Simulation summary

| Compound | Case | Method | Formed Si-Si bond length in the final state (FS) [Å] | I-Si bond length of the newly formed bond in the product [Å] |
|---|---|---|---|---|
| clean Si(111)-2×2 with adatoms | reaction SiH2I2(g) → SiH2I* + I* (dissociative adsorption; SiH2I goes to the Si rest atom and I to the Si adatom) at an adatom and the nearest rest atom (bare Si and bare Si), 1.54 nm² cell | r2SCAN+rVV10 | 2.35 | 2.48 |